DFT results

formula	space group	system	functional	remark	top optical phonon [cm⁻¹]
NbTiWSi6	P2	-	PET-OMAD-S (machine-learned potential)	without LO-TO splitting	401
CaTaBiO6	F-43m	-	MACE-MPA-0+D3(BJ) (machine-learned potential)	without LO-TO splitting	873
Ga2Al2PSb3	No. 6	-	r2SCAN	without LO-TO splitting	401
Li3RuC4	No. 71	-	MACE-MPA-0 (machine-learned potential)	doubtful: it relaxed to a cell whose proportions differ from the given one's by over 8%; without LO-TO splitting	1601
GaBNAs	No. 156	on the lattice of GaBNP	PBEsol	without LO-TO splitting	957
SrMgHfPbO6	No. 25	-	SevenNet-0+D3(BJ) (machine-learned potential)	without LO-TO splitting	756
LiICl2	No. 166	-	SevenNet-0 (machine-learned potential)	doubtful: it relaxed to a cell whose proportions differ from the given one's by over 8%; without LO-TO splitting	459
Ni3SnBi	No. 187	-	LDA	without LO-TO splitting	271